Computed values

Zr2TiTe6 (C2/m), sheet, 2 layers; LDA; cleavage energy 0.31 J/m²